{"compound": "InAlS3", "space_group": "Cm", "system": "-1% uniaxial strain along [010]", "method": "TASK", "mean electron effective mass [m_e]": 0.43}
{"compound": "TiHfPb2O6", "space_group": "#87", "method": "GGA-PBEsol", "remark": "doubtful", "mean electron effective mass [m_e]": 0.84}
{"compound": "AlSb", "space_group": "F-43m", "system": "-0.5% uniaxial strain along [111]", "method": "r²SCAN", "remark": "doubtful: the k-points may have missed a band edge, or a crossing of bands", "mean electron effective mass [m_e]": 0.34, "measured": "unstrained AlSb (F-43m): electron mass 0.3 m_e (approximate)"}
{"compound": "TiZr2HfO8", "space_group": "#3", "system": "+1.5% shear strain between [010] and [001]", "method": "GGA-PBEsol", "mean electron effective mass [m_e]": 0.83}
{"compound": "CrMoO6", "space_group": "#38", "system": "+1.5% biaxial strain in the (001) plane", "method": "LAK", "mean electron effective mass [m_e]": 0.93}
{"compound": "Ga4Te2SeS", "space_group": "#156", "method": "optB86b-vdW", "remark": "doubtful: the gap is so narrow that the bands may be inverted", "mean electron effective mass [m_e]": 0.12}
{"compound": "As6SSe4Te4", "system": "sheet", "method": "GGA-PBEsol", "mean electron effective mass [m_e]": 0.09}
{"compound": "Li2ZrTeO6", "space_group": "R3", "system": "+1.6% biaxial strain in the (0001) plane", "method": "GGA-PBE", "mean electron effective mass [m_e]": 0.76}
{"compound": "MoWSeTe2S", "space_group": "#156", "system": "+0.5% biaxial strain in the (0001) plane", "method": "rev-vdW-DF2", "remark": "doubtful", "mean electron effective mass [m_e]": 0.90}
{"compound": "WSSe", "system": "sheet", "method": "GFN1-xTB (tight binding)", "mean electron effective mass [m_e]": 0.43}
{"compound": "Ga3InSe3S", "space_group": "#156", "system": "+2.25% biaxial strain in the (0001) plane", "method": "r²SCAN+D4", "mean electron effective mass [m_e]": 0.12}
{"compound": "In2GaBN4", "space_group": "#6", "method": "GGA-PBEsol", "mean electron effective mass [m_e]": 0.14}
{"compound": "SnTiPb2O6", "space_group": "#123", "method": "GGA-PBEsol", "remark": "doubtful", "mean electron effective mass [m_e]": 0.71}
{"compound": "YbNaS2", "space_group": "#166", "method": "GGA-PBE", "mean electron effective mass [m_e]": 0.53}
{"compound": "KAlZr2O6", "space_group": "Amm2", "method": "SCAN", "mean electron effective mass [m_e]": 0.61}
{"compound": "ordered Hf0.5Ti0.5O2", "space_group": "#47", "method": "GGA-PBE", "remark": "doubtful", "mean electron effective mass [m_e]": 1.01}
{"compound": "HfAl2SrO6", "space_group": "#123", "method": "GGA-PBEsol", "mean electron effective mass [m_e]": 0.55}
{"compound": "ordered Cd0.75Zn0.25Se", "space_group": "#4", "system": "+1% uniaxial strain along [001]", "method": "r²SCAN", "mean electron effective mass [m_e]": 0.10}
{"compound": "ScLaB2Se6", "space_group": "#148", "system": "on the lattice of LaScB2S6", "method": "SCAN", "mean electron effective mass [m_e]": 0.88}
{"compound": "ordered Cd0.5Zn0.5S", "space_group": "#156", "system": "+4.5% biaxial strain in the (0001) plane", "method": "GGA-PBEsol", "mean electron effective mass [m_e]": 0.12}
{"compound": "Cd3SnBr8", "space_group": "#187", "method": "GLLB-SC", "remark": "doubtful", "mean electron effective mass [m_e]": 0.50}
{"compound": "ZrSSe", "system": "sheet, +0.8% biaxial strain in its plane", "method": "vdW-DF-C09", "mean electron effective mass [m_e]": 0.43}
{"compound": "VTaO5", "space_group": "#11", "method": "GGA-PBEsol", "mean electron effective mass [m_e]": 2.63}
{"compound": "ordered SnS1.75Se0.25", "space_group": "#160", "system": "+2.4% biaxial strain in the (0001) plane", "method": "GGA-PBEsol", "mean electron effective mass [m_e]": 0.36}
{"compound": "8H-ZnS", "space_group": "#186", "method": "GGA-PBEsol", "mean electron effective mass [m_e]": 0.17, "measured": "ZnS (phase not stated): electron mass 0.28 m_e (300 K)"}
{"compound": "ScGa2AlO6", "space_group": "Cm", "method": "GGA-PBE", "mean electron effective mass [m_e]": 0.33}
{"compound": "Pb2HfSnO6", "space_group": "P4/mmm", "method": "GGA-PBEsol", "mean electron effective mass [m_e]": 0.28}
{"compound": "GaBP2", "space_group": "#156", "system": "-1.6% biaxial strain in the (0001) plane", "method": "GLLB-SC", "mean electron effective mass [m_e]": 0.31}
{"compound": "alpha-PbF2", "space_group": "Pnma", "method": "GLLB-SC", "mean electron effective mass [m_e]": 0.80}
{"compound": "Al3As2Sb", "space_group": "P3m1", "system": "+1.5% biaxial strain in the (10-10) plane, other dimensions held", "method": "GGA-PBEsol", "mean electron effective mass [m_e]": 0.09}
{"compound": "CdZnMg4O6", "space_group": "#6", "method": "GGA-PBE", "mean electron effective mass [m_e]": 0.28}
{"compound": "PtSnS4", "space_group": "#74", "system": "+1.5% shear strain between [100] and [010]", "method": "GGA-PBEsol", "remark": "doubtful", "mean electron effective mass [m_e]": 0.44}